Computed values

gaseous CuCl(thf)⁻, doublet, in loosely held pieces, anion of: chloro(tetrahydrofuran)copper / ωB97X-D3(BJ) / Cu–Cl interatomic distance 2.224 Å / Cu–O interatomic distance 5.449 Å
the reactant complex of the gas-phase protolysis CuCl + CH3CH(CH3)OH → Cu(CH3CH(CH3)O) + HCl, singlet / ωB97X-D3(BJ) / Cu–Cl separation for the bond that undergoes scission in the reaction 2.09 Å / Mayer bond index of the Cu-Cl bond that the reaction cleaves 0.97 / H–O separation for the bond that undergoes scission in the reaction 0.97 Å / Mayer bond index of the H-O bond that the reaction cleaves 0.95 / Cu–O distance (bond formed in the reaction) 1.96 Å / Cu-O Mayer bond order (bond formed by the reaction) 0.37
insertion reaction CuCl + SiF2 → Cu(SiClF2) in the gas phase / ωB97X-D3(BJ) / length of the reacting Cu–Cl bond in the first reactant 2.08 Å / MBO of the reacting Cu–Cl bond in reactant 1 0.94 / q_Hirshfeld(Cu) in the first reactant 0.42 e
metathesis reaction CuCl + Zn(C2H5)2 → Cu(C2H5) + Zn(C2H5)Cl in the gas phase / ωB97X-D3(BJ) / length of the reacting Cu–Cl bond in the first reactant 2.08 Å / MBO of the reacting Cu–Cl bond in reactant 1 0.94 / q_Hirshfeld(Cu) in the first reactant 0.42 e / r(Zn-C) for the reacting bond of reactant 2 1.96 Å / Mayer bond order of the reacting Zn-C bond in the second reactant 0.97 / zinc partial charge in reactant 2 (Hirshfeld scheme) 0.48 e
insertion reaction CuCl + SiCl2 → Cu(SiCl3) in the gas phase / ωB97X-D3(BJ) / length of the reacting Cu–Cl bond in the first reactant 2.08 Å / MBO of the reacting Cu–Cl bond in reactant 1 0.94 / q_Hirshfeld(Cu) in the first reactant 0.42 e
post-reactive complex for CuCl + AlI3 → CuI + AlClI2 (ligand exchange, gas phase), S = 0 / ωB97X-D3(BJ) / Cu–Cl separation for the bond that undergoes scission in the reaction 4.12 Å / Mayer bond index of the Cu-Cl bond that the reaction cleaves 0.00 / Al–I separation for the bond that undergoes scission in the reaction 2.64 Å / Mayer bond index of the Al-I bond that the reaction cleaves 0.67 / Cu–I distance (bond formed in the reaction) 2.45 Å / Cu-I Mayer bond order (bond formed by the reaction) 0.76
ligand-transfer intermediate in the gas-phase reaction CuCl + Al(C2H5)3 → Cu(C2H5) + Al(C2H5)2Cl, singlet state, old and new bonds both present / ωB97X-D3(BJ) / Cu–Cl separation for the bond that undergoes scission in the reaction 2.22 Å / Mayer bond index of the Cu-Cl bond that the reaction cleaves 0.63 / Al–C separation for the bond that undergoes scission in the reaction 2.31 Å / Mayer bond index of the Al-C bond that the reaction cleaves 0.39 / Cu–C distance (bond formed in the reaction) 2.01 Å / Cu-C Mayer bond order (bond formed by the reaction) 0.70
the reactant complex of the gas-phase abstraction CuCl + CH3 → Cu + CH3Cl, doublet / ωB97X-D3(BJ) / Cu–Cl separation for the bond that undergoes scission in the reaction 2.11 Å / Mayer bond index of the Cu-Cl bond that the reaction cleaves 0.98 / C–Cl distance (bond formed in the reaction) 3.85 Å / C-Cl Mayer bond order (bond formed by the reaction) 0.05